First-principles data

TiAlN2 [I41/amd], Cl migration by the interstitial mechanism, at rest Cl takes a site of N and pushes that atom out, in the fastest direction, within the (001) plane, under 1 bar of Cl2, as if the solution stayed dilute and no compound formed | r2SCAN+rVV10 + harmonic transition-state theory on rescaled r2SCAN geometries and vibrations (remark: not checked against measurements; the small cell strains the interstitial, raising its energy; the small cell strains the saddle, raising its energy; a lower path may have been missed) | log₁₀ of the permeability Φ (atoms m⁻¹ s⁻¹) at 100 °C -132.7 | log₁₀ of the permeability Φ (atoms m⁻¹ s⁻¹) at 400 °C -66.0 | log₁₀ of the permeability Φ (atoms m⁻¹ s⁻¹) at 800 °C -35.0
Ge-doped BP (F-43m, 6.25% of P sites substituted, 2.7×10²¹ cm⁻³), neutral dopants in a periodic supercell, undoped r2SCAN lattice parameters, without SOC | LAK on r2SCAN geometries (remark: not checked against measurements) | Ω_cell × rms hole–dopant matrix element Mkk′ for k and k′ 0.98 Å⁻¹ apart at 0.48 eV from the band edge 100 eV Å³
m-hafnium(IV) oxide, La–H defect pair (La_{Hf}–H_{i}), charge -2, C1 symmetry, local vibrational mode: the 2nd highest of 3 | DFT (r2SCAN) | harm. freq. 1245 1/cm | vibrational wavenumber in the harmonic approximation using a cell with 96 sites and a single k point 1253 1/cm | ω_harm (defect H → D) 902 1/cm
decomposition of surface-bound H2O to surface-bound OH and H on Ru(0001) with 9.8 coadsorbed CO per nm², surface cell area 1.02 nm² | optB88-vdW//rev-vdW-DF2 (remark: not checked against measurements) | ΔrE for separately adsorbed species 0.02 eV